First-principles data

compound & case & functional & remark & transition level below conduction band (+2/0, between each charge's most stable site) [eV] \\
\hline
V_O defect in amorphous InGaZnO4 with a low density of 5.53 g/cm³ & model 5 (168 atoms/cell) & DD-PBE0 & a learned potential made the glass; not checked against measurements; corrected for the glass's own relaxation & 0.35 \\